DFT results

At the hybrid DFT (HSE06) level, platinum in an interstitial position in zinc-blende GaAs [F-43m] (charge +1, spin 1/2, about C1 symmetry, nucleus: As with 4 Ga at 2.41 to 2.47 Å, 3.93 Å from the atom with the most spin) (remark: the isotropic part lacks core polarization; in a test radical the isotropic part was over 25% off the all-electron value) shows a ⁷⁵As isotropic hyperfine coupling constant a_iso of 19.4 MHz and a b(⁷⁵As) (anisotropic hf term, A∥ = a + 2b) of 11.5 MHz.